Simulation summary

Cu2AgPt (Pmm2) | HSE06 (remark: doubtful: it includes the strain energy of another functional's geometry) | formation enthalpy: -0.04 eV/atom
Al2Ga3As2Sb3 (I-4m2) | PBEsol | formation enthalpy: -0.19 eV/atom
SnTeSe (P3m1) | r2SCAN+rVV10 (remark: doubtful: it includes the strain energy of another functional's geometry) | formation enthalpy: -0.27 eV/atom
Ni3Hf5 (P4/mmm) | PBEsol | formation enthalpy: -0.35 eV/atom
MoCr4Ga (F-43m) | r2SCAN | formation enthalpy: 0.22 eV/atom
Ni7Mn (R-3m) | PET-OMat-S (machine-learned potential) | formation enthalpy: -0.06 eV/atom
Ag2Mn3Rh (Pm) | PBEsol | formation enthalpy: 0.24 eV/atom
Fe5Ge (P-3m1) | AM05 (remark: doubtful: it includes the strain energy of another functional's geometry) | formation enthalpy: -0.09 eV/atom
Mn2KBr7 (Cmmm) | r2SCAN (remark: not the ground state) | formation enthalpy: -1.19 eV/atom
In3Al2PSb4 (C2) | MACE-MPA-0+D3(BJ) (machine-learned potential) | formation enthalpy: -0.11 eV/atom
Al3NiPt2 (I-42d) | LDA (remark: doubtful: it includes the strain energy of another functional's geometry) | formation enthalpy: -0.62 eV/atom
Ti2SiMoC4 (P3m1) | HSE06 | formation enthalpy: -0.02 eV/atom
Zn2Pt2Sc (P4/mmm) | r2SCAN | formation enthalpy: -0.76 eV/atom
InAlSc2Te6 (Cm) | r2SCAN+D3(BJ) (remark: doubtful: it includes the strain energy of another functional's geometry) | formation enthalpy: -0.88 eV/atom
IrAgCu2Al4 (P3m1) | SCAN (remark: doubtful: it includes the strain energy of another functional's geometry) | formation enthalpy: -0.49 eV/atom
MnTiCl6 (R-3) | r2SCAN | formation enthalpy: -1.69 eV/atom
IrIn2BiO8 (Cmmm) | BEEF-vdW (remark: doubtful: it includes the strain energy of another functional's geometry) | formation enthalpy: -1.12 eV/atom
NiCo3 (P4/mmm) | LDA (remark: doubtful: it includes the strain energy of another functional's geometry) | formation enthalpy: 0.15 eV/atom
Zn4MgSe4Te (R3m) | PBEsol | formation enthalpy: -0.66 eV/atom
IrTi5 (P4/mmm) | PBEsol | formation enthalpy: -0.31 eV/atom
Bi2SnZr6 (P-62m) | mBEEF | formation enthalpy: -0.49 eV/atom
Al3CuCo4 (R-3m) | r2SCAN | formation enthalpy: -0.32 eV/atom
Ba4SbTe2I (Cmme) | HSE06 | formation enthalpy: -1.81 eV/atom
Al3BNP3 (Cm) | r2SCAN | formation enthalpy: -0.53 eV/atom